Crystal	Space group	System	Theory	Remark	Result
tetragonal WO3	P-421m	substitutional Zn impurity at the W site, 1 of 8 replaced	optB88-vdW	-	net spin moment of the cell 0.000 μB; largest spin moment on one atom 0.000 μB
CN	-	(010) film, about 11 Å thick, with Si for the outermost C	DFT (r2SCAN)	-	work function 5.37 eV
tetragonal In2CuAgTe4	I-42m	-	PET-OMat-S (machine-learned potential)	without LO-TO splitting	top optical phonon 164 cm⁻¹
Y2Sc2Ge2N	I4/mmm	neutral Y-on-Sc antisite, 35-atom cell	mBEEF	-	density of states within about 0.4 eV of the Fermi level 0.592 states/eV per atom